DFT results

With PBE+D3(BJ), we obtain for a freestanding sheet of CuAgI<sub>2</sub> [No. 11] (2L) an E<sub>vac</sub> − E<sub>CBM</sub> of 3.49 eV.
With PBEsol, we obtain for Nb substituting for Ti in HfZrTiN3 [P3m1] (1 in 4) an energy of substitution of 1.26 eV.
With SevenNet-l3i5 (machine-learned potential), we obtain for a neutral O vacancy (site 2 of 6) in Zn<sub>2</sub>MgO<sub>3</sub> [No. 8] (36-atom cell, μ<sub>i</sub> = μ<sub>i</sub>(pure element)) a formation enthalpy of 4.58 eV.
With PBEsol, we obtain for AlCuCoTi [No. 99] a density of electronic states g(E) within roughly 0.2 eV on either side of the Fermi level of 0.697 states/eV per atom and an average band velocity magnitude at E<sub>F</sub> of 3.015 10⁵ m/s.